First-principles data

gold indium selenide (AuInSe<sub>2</sub>) (space group R-3m)
functional: DFT-PBEsol
mean density of states in a window of roughly ±0.2 eV centred on E<sub>F</sub>: 0.111 states/eV per atom

tin lead indium iodide (SnPbInI<sub>7</sub>) (space group Cm)
functional: PET-OMAD-S (machine-learned potential)
formation enthalpy: -0.69 eV per atom

intermetallic CrFe<sub>4</sub>Pd (space group F-43m)
functional: DFT-PBEsol
remark: doubtful
min. optical phonon freq. at Γ (imag. as negative): 132.8 1/cm

intermetallic CrNi<sub>5</sub> (space group Cmmm)
functional: HSEsol
remark: doubtful: the cell isn't fully relaxed
calculated VBM–CBM gap: 0.00 eV

yttrium chromium indium nitride (Y<sub>6</sub>CrIn<sub>2</sub>N<sub>3</sub>) (space group C2/m)
functional: DFT-PBEsol
net spin moment: 0.36 μB/atom

zinc-blende ZnSe
functional: DFT-PBEsol
D<sub>calc</sub>: 5.371 g/cc
mean NN distance: 2.438 Å
a-axis lattice constant: 5.631 Å
minimum pair distance r<sub>min</sub> around Zn sites: 2.438 Å
expt.: density = 5.262 g/cm³ (cubic, single crystal, 298 K), a = 5.66 Å (cF8)

Tl<sub>4</sub>H<sub>4</sub>TeSe<sub>3</sub> (space group P1)
functional: HSE06+D3
volume per atom: 27.2 Å³/atom

Ga2Al2P3As (space group Pmm2)
functional: DFT-HSE06
calculated VBM–CBM gap: 2.09 eV